{"formula": "alpha-Al2O3", "sg": "R-3c", "case": "Mg on Al's site next to Zr on Al's site, charge +1, spin 1/2, about C1 symmetry, nucleus: Zr with 6 O at 1.98 to 2.18 Å, part of the defect, 4.33 Å from the atom with the most spin", "xc": "DD-PBE0 on HSE06 geometries", "quadrupolar coupling constant of ⁹¹Zr [MHz]": -36.7, "net spin within the atom's Voronoi cell [electrons]": 0.000}
{"formula": "m-zirconium oxide", "case": "Nb on the Zr site paired with Ge on the Zr site, charge -2, spin 1/2, about C1 symmetry, nucleus: Zr with 7 O at 2.05 to 2.28 Å, 3.42 Å from the atom with the most spin", "xc": "PBEsol on HSE06 geometries", "remark": "not checked against measurements", "quadrupolar coupling constant of ⁹¹Zr [MHz]": -22.0}
{"formula": "HfZrO4", "sg": "Pc", "case": "La on Hf's site next to a vacancy of O, polar orthorhombic phase, Hf and Zr in alternate (001) planes, charge 0, spin 1/2, on the O site with 2 Hf and 1 Zr at a mean 2.11 Å, about C1 symmetry, nucleus: Zr with 7 O at 2.04 to 2.27 Å, 3.53 Å from the atom with the most spin", "xc": "PBEsol on HSE06 geometries", "quadrupolar coupling constant of ⁹¹Zr [MHz]": 21.3, "net spin within the atom's Voronoi cell [electrons]": 0.010}
{"formula": "monoclinic hafnium dioxide", "sg": "P2_1/c", "case": "interstitial H atom paired with Zr on the Hf site, charge 0, spin 1/2, about C1 symmetry, nucleus: Zr with 7 O at 2.14 to 2.25 Å and 1 H at 2.34 Å, part of the defect and with the most spin", "xc": "r2SCAN on HSE06 geometries", "remark": "not checked against measurements; this charge is never the stable one", "quadrupolar coupling constant of ⁹¹Zr [MHz]": 16.6}
{"formula": "AlN (aluminium nitride)", "case": "Al vacancy paired with Zr on the Al site, charge 0, spin 1, about Cs symmetry, nucleus: Zr with 5 N at 1.95 to 2.57 Å, part of the defect, 4.27 Å from the atom with the most spin", "xc": "r2SCAN on HSE06 geometries", "remark": "the sign means little, as η is near 1", "quadrupolar coupling constant of ⁹¹Zr [MHz]": -37.5}
{"formula": "ZrSiO4", "sg": "I41/amd", "case": "P on Si's site next to a vacancy of Si, charge 0, spin 1/2, about Cs symmetry, nucleus: Zr with 8 O at 2.11 to 2.27 Å, 4.83 Å from the atom with the most spin", "xc": "PBEsol on HSE06 geometries", "quadrupolar coupling constant of ⁹¹Zr [MHz]": -14.9, "net spin within the atom's Voronoi cell [electrons]": -0.001}